Simulation summary

Within DFT-PBEsol, Al2In3N3P2 (space group R3m, no. 160) is found to have a lowest zone-center optical phonon frequency (negative if imaginary) of 34.96 cm-1.

Within DFT-PBEsol, Ru2O3 (space group R-3c) is found to have a mean atomic volume of 10 Å³/atom.

HfTiPd2W2 (space group Imm2) was studied in DFT-HSE06, where its mean atomic volume equals 17 Å³/atom.

Within DFT-r2SCAN, RhMo2Ta3 (space group P4/mmm, no. 123) is found to have a resistivity ρ at 300 K of 26 μΩ-cm.

Within HSEsol, V4CrFe (space group P4/mmm) (remark: without LO-TO splitting) is found to have an ω_max(Γ) of 381 cm-1.

Within DFT (LDA), Sn2Se3 (space group C2/m, no. 12) is found to have a DOS within ~0.4 eV of E_F of 0.450 states/eV per atom.

Within DFT-r2SCAN, WZ InAs (+1.6% uniaxial strain along [0001]) is found to have a mean transverse strain ε_trans of -0.322 %.

Within DFT-PBEsol, Ag2ZrLaSb2 (space group P-3m1, no. 164) is found to have an incompressibility of 86 GPa.

InSiS3 (space group P-31m, no. 162) was studied in r2SCAN+D4, where its calculated band-gap energy equals 1.7 eV.

CaZn2PBr3 (space group Pm) was studied in DFT-PBEsol, where its conduction-band effective mass equals 0.19 m₀.

Within DFT (LDA), NaGeP (space group R3m) is found to have an incompressibility of 44 GPa.

Ga2CuPd4Y (space group P4/mmm, no. 123) was studied in DFT-HSE06, where its DOS within ~0.2 eV of E_F equals 0.403 states/eV per atom.

Ti3Ir2Ge3 (space group P-62m) was studied in DFT-PBEsol, where its DOS within ~0.2 eV of E_F equals 0.731 states/eV per atom.

Zn2SSe (space group I-42d, no. 122) was studied in DFT-HSE06, where its lowest zone-center optical phonon frequency (negative if imaginary) equals 80.37 cm-1.

Within DFT-PBEsol, ZrCu2P2 (space group P-3m1, no. 164) (+1.5% uniaxial strain along [0001]) is found to have a lowest zone-center optical phonon frequency (negative if imaginary) of 111.0 cm-1.

Within DFT-PBEsol, AuAgCu2 (space group P2/m, no. 10) is found to have a mean atomic volume of 14 Å³/atom.

AlGaPAs (space group R3m, no. 160) (-3% uniaxial strain along [0001]) was studied in DFT-HSE06, where its calculated minimum direct energy gap equals 1.815 eV, its ΔE vs. the undeformed cell equals 9.625 meV atom⁻¹ and its uniaxial stress (tension positive) equals -4.539 GPa.

Within DFT-PBEsol, Cr6AlGe (space group Pm-3) is found to have a heat of formation of -0.1 eV atom⁻¹.

Within DFT-HSE06, InAu2CaS4 (space group I-42m, no. 121) is found to have a heat of formation of -0.7 eV atom⁻¹.

Within GAM, AuBa2O3 (space group Immm, no. 71) is found to have a DOS within ~0.2 eV of E_F of 0.090 states/eV per atom.

Within vdW-DF-cx, Hf6CNO (space group P312, no. 149) is found to have a DOS within ~0.2 eV of E_F of 0.663 states/eV per atom.

Y2CoPtB (space group P4/mmm) (+3% biaxial strain in the (110) plane) was studied in DFT-HSE06 (remark: without LO-TO splitting), where its ω_max(Γ) equals 586 cm-1.

AlRu3Ta4 (space group P4/mmm, no. 123) was studied in HISS, where its mean atomic volume equals 16 Å³/atom.

SnNa2STe2 (space group P3m1, no. 156) was studied in DFT-PBEsol (remark: doubtful), where its DOS within ~0.2 eV of E_F equals 0.521 states/eV per atom.

Within DFT-HSE06, NiFeZr4 (space group P4/mmm, no. 123) is found to have a DOS within ~0.2 eV of E_F of 0.468 states/eV per atom, a spin polarisation of the electronic states near the Fermi level of -22.73 % and a maximum local spin moment of 2.810 μ_B.

AgLaCdCa (space group P4mm, no. 99) was studied in BEEF-vdW, where its DOS within ~0.2 eV of E_F equals 0.880 states/eV per atom and its average Fermi velocity equals 3.201 10⁵ m/s.

Within DFT-HSE06, C54 TiSi2 (space group Fddd) (-2.4% uniaxial strain along [100]) (remark: without LO-TO splitting) is found to have an ω_max(Γ) of 448 cm-1.

GaMgCr8 (space group P-1, no. 2) was studied in DFT-PBEsol, where its incompressibility equals 216 GPa.

GeSi2 (space group Imm2) was studied in r2SCANh, where its calculated minimum direct energy gap equals 1.725 eV.

Bi2AgNi (space group P-3m1, no. 164) was studied in HSEsol, where its calculated band-gap energy equals 0.0 eV.

CaSrBa2S4 (space group P2/m, no. 10) was studied in DFT-r2SCAN (remark: doubtful), where its conduction-band effective mass equals 0.45 m₀.

Within PBEsol+D4, RbKMgH4 (space group I4mm) is found to have a mean atomic volume of 16 Å³/atom.